Computed values

Crystal, Case, Functional, Remark, Result
Cl-terminated Si(111) (initially one Cl per surface Si) with 5.2 Cl atoms per nm² replaced by F, "recoil ejection of SiF from the surface, center-of-mass impulse on SiF along the outward normal, with its Si atom 2.06 Å below the highest atom and 3 Si-Si bonds to the substrate, cell area 1.15 nm², T = 0 K", r2SCAN meta-GGA, Bader's method divides the host's own bonds unreliably, net atomic charge from Bader analysis of the Si atom about to be kicked 0.76 e; mean Bader charge on the bonded Si neighbors before the kick 0.07 e
"4H-SiC(000-1), with one H on each top C atom", "recoil ejection of Si from the surface, kick along the outward normal to the Si atom, which has 4 Si-C bonds to the surface and lies 1.70 Å below the highest atom, 0.98 nm² cell at 0 K", r2SCAN meta-GGA, Bader's method divides the host's own bonds unreliably, net atomic charge from Bader analysis of the Si atom about to be kicked 2.74 e; mean Bader charge on the bonded C neighbors before the kick -2.25 e